Simulation summary

Cd4ZnSTe4 in No. 160, under biaxial strain of -1% in the (11-20) plane by r²SCAN => elastic strain energy 1.488 meV atom⁻¹, average in-plane normal stress (+ tensile, − compressive) -0.750 GPa
chalcopyrite AgAlS2, under biaxial strain of -1.2% in the (110) plane by PET-OMat-S (machine-learned potential) => elastic strain energy 1.963 meV atom⁻¹, average in-plane normal stress (+ tensile, − compressive) -1.227 GPa